formula & symmetry & case & method & remark & result \\
\hline
Ag2GaAlO4 & P-3m1 & - & r2SCAN & - & a-axis thermal pressure coefficient at 300 K 4.0 MPa/K; ∂P$_b$/∂T at constant strain at 300 K 4.0 MPa/K; thermal pressure coefficient along the c axis at 300 K 3.6 MPa/K \\
NaMnIBr$_2$ & P2$_1$/m & - & r²SCAN+U+rVV10 & - & VB1–VB2 splitting in the spin channel of the VBM 0.08 eV \\
CuHgMn$_2$O$_6$ & C2/m & - & r²SCAN+U & - & Hg quadrupolar coupling magnitude 527 MHz; highest pure quadrupole resonance frequency of mercury 265 MHz; η of the EFG at Mn 0.70 \\
Rb$_2$NiBr$_2$Cl$_2$ & Cmmm & - & r²SCAN+U+rVV10 shifted to the HSE06 gap & - & photon energy at which the direct absorption coefficient reaches 1 μm⁻¹ 3.50 eV; calculated absorption onset energy minus bandgap 0.62 eV; photon energy at which the direct absorption coefficient reaches 10 μm⁻¹ 3.56 eV; coefficient of direct absorption for 589 nm light 0.00 per μm; ideal solar cell efficiency η (thickness L = 0.5 μm, direct absorption) 1.1 % \\
P4/mmm TiAlN2(001) [rock salt (100)] on C2/m BiS2(10-1) & - & - & r²SCAN+rVV10 with HSE06 band edges & this method failed a lab check: a barrier's change between two metals on one substrate & n-type barrier height 0.55 eV \\
MnPt$_9$Sb$_2$ & P4/mmm & - & r²SCAN + SOC & - & Mn orbital magnetic moment (spin quantization axis along c) 0.030 μ_B; Sb orbital magnetic moment (spin quantization axis along c) 0.000 μ_B; local orbital moment on Mn for spin quantisation along the a axis 0.028 μ_B; local orbital moment on Sb for spin quantisation along the a axis 0.003 μ_B \\
Na$_2$Ti$_6$O$_{13}$ & C2/m & - & r2SCAN & - & rms displacement of Na along the a axis at 298 K 0.143 Å; rms vibrational amplitude of Na in the b direction at 298 K 0.169 Å; rms vibrational amplitude of sodium in the c direction at 298 K 0.294 Å; rms displacement of Ti along the a axis at 298 K 0.071 Å; rms vibrational amplitude of Ti in the b direction at 298 K 0.064 Å; rms vibrational amplitude of titanium in the c direction at 298 K 0.069 Å \\
SrGe2P2 & P42mc & P vacancy & DD-RSH-CAM & - & donor level (0/+) above E$_v$ 0.55 eV; donor level (0/+) below E$_c$ 0.58 eV; acceptor level (-/0) above E$_v$ 0.62 eV; acceptor level (-/0) below E$_c$ 0.51 eV \\
CaAgSeF & P4/nmm & - & HSE06 + SOC & - & intrinsic carrier concentration n$_i$ at T = 900 K 3.4e+14 cm⁻³ \\
K$_2$SrV$_4$O$_{12}$ & P4/nbm & at T = 300 K & r2SCAN & - & median heat-carrier MFP 4.4 nm; median lifetime of the phonons responsible for heat conduction 2.5 ps \\
PdCu$_6$Au & P4/mmm & - & r2SCAN & - & EFG V$_{zz}$ (Au) -1.67 ×10²¹ V/m²; η of the EFG at Au 0.00; Au quadrupolar coupling magnitude 22.1 MHz; highest pure quadrupole resonance frequency of gold 11.1 MHz \\
Y$_2$P$_4$O$_{13}$ & C222$_1$ & - & r2SCAN & - & rms displacement of O along the a axis at 298 K 0.117 Å; rms vibrational amplitude of O in the b direction at 298 K 0.112 Å; rms vibrational amplitude of oxygen in the c direction at 298 K 0.106 Å \\
VFeSb & P$\bar{3}$m1 & - & r2SCAN & - & first-neighbor distance r(Fe–Sb) 2.59 Å; first-neighbor distance r(V–Fe) 2.61 Å; first-neighbor distance r(V–Sb) 2.82 Å \\
alpha-ThP$_2$O$_7$ & - & conduction-band electrons & r²SCAN + SOC & The electrons are so heavy that they may hop rather than move in bands, which the calculation assumes & maximum PF/τ at 300 K 0.21 ×10¹⁰ W/(m K² s); maximum PF/τ at 600 K 0.30 ×10¹⁰ W/(m K² s) \\
HfPd2Pt & Cmcm & - & r2SCAN & - & η of the EFG at Hf 0.20 \\
CrPaSiO6 & P-31c & - & r²SCAN + SOC & - & magnetocrystalline anisotropy constant 0.071 MJ/m³; magnetocrystalline anisotropy (MCA) 0.042 meV per magnetic atom \\
CuMgVO4 & Cmcm & Fe on Mg's site, in the growth that favours it most & r²SCAN with HSE06 band edges & - & energy of formation for net charge +1 with the electron chemical potential at the VBM -0.67 eV; energy of formation for net charge 0 with the electron chemical potential at the VBM 0.55 eV \\
CaMnIrSi$_2$ & I$\bar{4}$m2 & - & r²SCAN + SOC & - & Ir orbital magnetic moment (spin quantization axis along c) 0.050 μ_B; local orbital moment on Ir for spin quantisation along the a axis 0.005 μ_B \\
amorphous Al0.9La0.1O1.5 on monolayer MoTe2 & - & - & r2SCAN & a learned potential made the glass; this method failed its lab check & density of the dielectric 3.393 g/cc; ε$_{inf}$ (insulator) 2.827 \\
SnIrO$_4$ & Cmmm & - & r2SCAN & - & EFG V$_{zz}$ (Ir) -15.1 ×10²¹ V/m²; η of the EFG at Ir 0.14; Ir quadrupolar coupling magnitude 298 MHz; highest pure quadrupole resonance frequency of iridium 150 MHz \\
double perovskite La$_2$MgGeO$_6$ & - & antimony substitutional on germanium, under the most favorable growth conditions for the defect & r²SCAN with HSE06 band edges & - & formation energy (E$_F$ = E$_g$/2) 0.22 eV \\
Ba$_2$LaTaO$_6$ & C2/m & zirconium substitutional on lanthanum & r²SCAN with HSE06 band edges & further charges may be stable & donor level (0/+) below E$_c$ 0.13 eV \\
RbK6O2 & P-1 & - & r²SCAN+rVV10 & - & ΔE$_f$ -0.76 eV per atom \\
In$_3$PO$_4$ & P6$_3$ & fluorine substitutional on oxygen, 6c (0.13, 0.55, 0.62) & DD-RSH-CAM & - & donor level (0/+) above E$_v$ 0.92 eV; donor level (0/+) below E$_c$ 0.38 eV; acceptor level (-/0) above E$_v$ 0.93 eV; acceptor level (-/0) below E$_c$ 0.37 eV \\